First-principles data

Co₂FeCr (No. 123), Va_{Co} (q = 0), 32-atom cell by r2SCAN+rVV10 (remark: doubtful: the run may have ended in a false, metastable or unconverged electronic or spin state) → mean density of states in a window of roughly ±0.4 eV centred on E_F 0.882 states/eV per atom, spin polarization near E_F -8.82 %, net magnetic moment of the simulation cell (spin only) 42.29 μB, maximum local spin moment 2.932 μB
boron carbide (B₁₃C₂), In_{B} (next to 2 C), 1 in 26 by HSE06 → mean density of states in a window of roughly ±0.4 eV centred on E_F 0.080 states/eV per atom
1T-PtSe₂, Al_{Pt}, 1 in 9 by r2SCAN+rVV10 → mean density of states in a window of roughly ±0.4 eV centred on E_F 0.186 states/eV per atom
Ni₃Si₄ (No. 166), Ge_{Si} (6-fold site), 1 in 16 by HSE06 → mean density of states in a window of roughly ±0.4 eV centred on E_F 0.242 states/eV per atom
PdBaP (No. 187), Va_{Ba} (q = 0), 24-atom cell by r2SCAN+SOC (remark: doubtful) → mean density of states in a window of roughly ±0.4 eV centred on E_F 0.671 states/eV per atom
MoTaS₂Se₂, I_{S} (next to 2 Mo and 1 Ta) in a sheet, 1 in 12 by r2SCAN+SOC → mean density of states in a window of roughly ±0.4 eV centred on E_F 0.376 states/eV per atom
Yb2InGe2 (P4/mbm), Cd substituting for In, 1 in 6 by HSE06 (remark: doubtful) → mean density of states in a window of roughly ±0.4 eV centred on E_F 0.408 states/eV per atom
Cr3Si-type RhNb₃ by OFR2 → mean density of states in a window of roughly ±0.4 eV centred on E_F 0.886 states/eV per atom
Ga₅CoIr₆ (No. 71), Va_{Ir} (q = 0) (8-fold site), 24-atom cell by PBEsol → mean density of states in a window of roughly ±0.4 eV centred on E_F 0.563 states/eV per atom, spin polarization near E_F -32.85 %, net magnetic moment of the simulation cell (spin only) 4.259 μB, maximum local spin moment 1.688 μB
AlPtCoTi (No. 119), Nb_{Ti}, 1 in 8 by PBEsol → mean density of states in a window of roughly ±0.4 eV centred on E_F 0.685 states/eV per atom
ZrCuP₂ (No. 129), Mn_{Cu}, 1 in 8 by r²SCAN → mean density of states in a window of roughly ±0.4 eV centred on E_F 0.299 states/eV per atom, spin polarization near E_F -14.94 %, net magnetic moment of the simulation cell (spin only) 3.189 μB, maximum local spin moment 3.223 μB
IrFeHf₂ (No. 225), Co_{Fe}, 1 in 8 by r²SCAN → mean density of states in a window of roughly ±0.4 eV centred on E_F 0.414 states/eV per atom, spin polarization near E_F 47.72 %, net magnetic moment of the simulation cell (spin only) 8.732 μB, maximum local spin moment 1.743 μB
GaAuLa₆ (No. 12) by HSE06 → mean density of states in a window of roughly ±0.4 eV centred on E_F 0.776 states/eV per atom
Rh₂MoZr₃ (No. 123), Mo_{Zr} (q = 0) (8-fold site), 24-atom cell by MS-PBEl → mean density of states in a window of roughly ±0.4 eV centred on E_F 0.852 states/eV per atom
Mg2Pd3Si (R-3m) by vdW-DF3-opt1 → mean density of states in a window of roughly ±0.4 eV centred on E_F 0.262 states/eV per atom
SnNbTi₂ (No. 131), Zr_{Nb}, 1 in 8 by PBEsol → mean density of states in a window of roughly ±0.4 eV centred on E_F 1.387 states/eV per atom
NbPt3 (Pmmn), Pd substituting for Pt (site 2 of 2), 1 in 24 by TM → mean density of states in a window of roughly ±0.4 eV centred on E_F 0.596 states/eV per atom
Ge₆Si₅C (No. 6), Va_{Si} (q = 0) (site 1 of 5), 72-atom cell by LDA (remark: doubtful: a label or description may not fit the structure that was computed) → mean density of states in a window of roughly ±0.4 eV centred on E_F 0.130 states/eV per atom
RuPtNiAl3 (P4mm), Pb substituting for Pt, 1 in 4 by WC → mean density of states in a window of roughly ±0.4 eV centred on E_F 0.376 states/eV per atom
Hf3Zr4N7 (C2/m) by HSE06 → mean density of states in a window of roughly ±0.4 eV centred on E_F 0.278 states/eV per atom
TaYGe (No. 139), Taᵢ (q = 0), 30-atom cell by r2SCAN+SOC → mean density of states in a window of roughly ±0.4 eV centred on E_F 0.647 states/eV per atom
Ru2Co3Cu5 (P-6m2), Pt substituting for Ru, 25% Pt by PBEsol → mean density of states in a window of roughly ±0.4 eV centred on E_F 0.811 states/eV per atom, spin polarization near E_F -19.22 %, maximum local spin moment 1.762 μB
PtPd12In3 (P4/mmm), Cd substituting for In (site 1 of 2), 1 in 6 by mBEEF → mean density of states in a window of roughly ±0.4 eV centred on E_F 0.902 states/eV per atom
Ge2BiGaTe5 (R3m), Al substituting for Ge (site 1 of 2), 25% Al by LDA → mean density of states in a window of roughly ±0.4 eV centred on E_F 0.343 states/eV per atom